Simulation summary

[r2SCAN+rVV10] PdSeI (P42/mmc): formation energy = -0.30 eV per atom
[DFT (r2SCAN)] MgTeO4 (P2/c), (11-1) face: surface energy = 0.97 J/m²
[DFT (r2SCAN)] Hf4BN3 (P63/mmc): density = 12.89 g/cm³, energy above competing phases = 203 meV/atom, cohesive energy = 7.21 eV/atom, states at Fermi level = 0.55 per eV per atom
[DFT (r2SCAN)] LaZnSn (P63/mmc), (0001) surface: work function = 1.75 eV